DFT results

crystal; system; functional; remark; result
In on Cu's site in amorphous Cu50Ta50; mean over sites; DFT-r2SCAN; "not checked against measurements; a learned potential made the glass; only 1 site gave a value; sites were chosen for an easy hop of the host's atom"; "binding energy to a neighbouring Cu vacancy (positive if they attract) -0.08 eV; barrier to hop into a neighbouring Cu vacancy 0.87 eV"
Au on Cu's site in amorphous Cu50Zr50; mean over sites; PBEsol on r²SCAN geometries; "not checked against measurements; a learned potential made the glass; sites were chosen for an easy hop of the host's atom"; binding energy to a neighbouring Cu vacancy (positive if they attract) 0.20 eV
Pt on Cu's site in amorphous Cu50Zr50; mean over sites; DFT-r2SCAN; "not checked against measurements; a learned potential made the glass; sites were chosen for an easy hop of the host's atom"; binding energy to a neighbouring Cu vacancy (positive if they attract) 0.18 eV